Compound, Symmetry, System, Functional, Result
ZrNbCN, "P4/mmm, #123", "under uniaxial strain of -1.5% in the [001] direction, other dimensions fixed", PBEsol, "density of states within about 0.2 eV of the Fermi level 0.352 states/eV per atom; mean Fermi velocity 7.962 10⁵ m/s; energy relative to the unstrained cell 6.194 meV/atom; uniaxial stress, positive in tension -11.39 GPa"
Ca2TiCrO6, "P4/mmm, #123", -, PET-OMat-S (machine-learned potential), lowest optical phonon at the zone centre (negative if imaginary) -101.2 cm⁻¹